formula, system, functional, remark, result
reaction RuO(dmpd)* → RuO* + dmpd* on Ru(0001), "dmpd: 2,4-dimethylpentadienyl", harmonic transition-state theory on r2SCAN+rVV10//rev-vdW-DF2, "the same calculation in rev-vdW-DF2 missed its lab check on barriers; the barrier may be far too high, as the path may not begin at the reactant's lowest pose; an earlier saddle may be higher", "log10 k_fwd (s⁻¹) at 200 °C 1.3; log10 k_fwd (s⁻¹) at 300 °C 3.3; log10 k_fwd (s⁻¹) at 400 °C 4.7; log10 of the site-normalized backward rate constant in s⁻¹ at unit coverages, 300 °C 2.6"
elementary step NH2* + O* → NH* + OH* on Mo(110), -, harmonic transition-state theory on optB88-vdW//rev-vdW-DF2, the same calculation in rev-vdW-DF2 missed its lab check on barriers, "log10 of the forward rate coefficient in s⁻¹ per surface site at 200 °C, for unit coverages of the reactants 2.9; log10 of the forward rate coefficient in s⁻¹ per surface site at 300 °C, for unit coverages of the reactants 4.7; log10 of the forward rate coefficient in s⁻¹ per surface site at 400 °C, for unit coverages of the reactants 5.9; log10 of the site-normalized backward rate constant in s⁻¹ at unit coverages, 300 °C 6.3"